Calculations on Sc6CuS4 [#63] with r2SCAN meta-GGA yield a reflectance at a wavelength of 450 nm of 33 %, a reflectance at a wavelength of 550 nm of 46 %, a reflectance at a wavelength of 633 nm of 56 % and a reflectance at a wavelength of 650 nm of 57 %.